Computed values

| Formula | Case | Functional | Harmonic vibrational frequency (64-site supercell, single k-point) [cm^-1] |
|---|---|---|---|
| Si | interstitial hydrogen atom adjacent to a gold substitutional, charge +1, C1 symmetry, local vibrational mode: the highest of 2, mainly a stretch of Au-H | RPBE at r²SCAN's lattice | 1421 |